[r2SCAN+rVV10] rhombohedral Be2P2Se6 in R-3, No. 148: mass per unit volume = 4.41 g/cm3, decomposition energy ΔE_d (compound minus competing phases) = 110 meV per atom, cohesive energy of the solid = 3.41 eV per atom
[r2SCAN+rVV10] Ti3Te in Pm-3n: mass per unit volume = 6.51 g/cm3, decomposition energy ΔE_d (compound minus competing phases) = 40 meV per atom, cohesive energy of the solid = 4.71 eV per atom, electronic DOS g(E_F) = 1.21 per eV per atom
[r2SCAN] cubic Na6MgCH4I8 in F-43m, No. 216: mass per unit volume = 3.50 g/cm3, decomposition energy ΔE_d (compound minus competing phases) = 30 meV per atom, cohesive energy of the solid = 2.87 eV per atom
[r2SCAN] monoclinic Li2HgBeF6 (lithium mercury beryllium fluoride) in C2, No. 5: mass per unit volume = 4.19 g/cm3, decomposition energy ΔE_d (compound minus competing phases) = 58 meV per atom, cohesive energy of the solid = 4.03 eV per atom